formula, case, method, result
surface reaction SiHCl3(a) → SiCl3(a) + H(a) on the Si termination of TaSi2(10-12) in the presence of 11.8 preadsorbed Si atoms per nm², simulation cell of 1.53 nm² in the surface plane, rev-vdW-DF2, "Si-H bond length in the transition state (breaking bond) 1.63 angstrom; rigid-slab imaginary frequency at the first-order saddle point, given as a positive number 50 cm⁻¹; net Bader charge of the adsorbate at the transition state -0.37 e; zero-point energy correction to the forward activation energy -0.07 eV"
Be-substituted wurtzite ZnO (8.33% cation-site substitution), "(0001) film, -3% biaxial strain, one Zn44Be4O48 SQS", r2SCAN+rVV10, mean Bader net atomic charge on zinc 1.28 e; mean Bader net atomic charge on oxygen -1.32 e